At the r2SCAN+rVV10 level, acetylacetone (enol) adsorbed on bare Si(111), with adatoms and rest atoms (2×2) (coverage 0.65 per nm², reacted: split into C5H7O2 (on Si) and H (on Si), 1 O-H bond opened) (remark: this method missed its lab check; other products may be lower) shows a reactive chemisorption energy, gas-phase reference (negative = exothermic) of -2.59 eV.
According to RPBE-D3//r2SCAN+rVV10, Zr(NMe2)4 adsorbed on GaN(0001), with OH on three in four of the top Ga atoms and H2O on the rest (coverage 0.95 per nm², reacted: ZrC8H26N4 (with H2 from the surface, on O)) (remark: not checked against measurements; the slab has an unscreened polarization field; the surface is metastable, as it has a lower form; other products may be lower) has a reactive chemisorption energy, gas-phase reference (negative = exothermic) of -2.84 eV.
At the r2SCAN+rVV10 level, NF3 adsorbed on bare β-Si3N4(0001) (coverage 0.67 per nm², reacted: split into N (on N) and 3 × F (on Si), 3 F-N bonds opened) (remark: not checked against measurements; the surface is metastable, as it has a lower form; other products may be lower) shows a reactive chemisorption energy, gas-phase reference (negative = exothermic) of -13.16 eV.
At the HSE06-D3//r2SCAN+rVV10 level, ClF3 on the chlorinated (-111) surface of monoclinic HfO2, carrying 2.3 terminal and 6.9 bridging Cl per nm² (coverage 0.76 per nm², reacted: split into F2Cl2 (with Cl from the surface, on Hf) and F (on Hf), 1 Cl-F bond opened) (remark: not checked against measurements; other products may be lower) shows a reactive chemisorption energy, gas-phase reference (negative = exothermic) of -1.24 eV.
At the RPBE-D3//r2SCAN+rVV10 level, iPrOH adsorbed on hydroxylated wurtzite ZnO(0001), with 5.6 bridging OH per nm² (coverage 0.92 per nm², reacted: split into C3H7O (on Zn) and H (on O), 1 O-H bond opened) (remark: not checked against measurements; the slab has an unscreened polarization field; other products may be lower) shows a reactive chemisorption energy, gas-phase reference (negative = exothermic) of -1.54 eV.